Simulation summary

## monoclinic O16 Si1 Ti7(11-1) surface (space group #7)
r²SCAN results
γ_surf: 1.03 J/m^2

## CuMg2AlSe4 (space group I-42m)
r2SCAN+rVV10 results
volume per atom: 23.6 Å^3/atom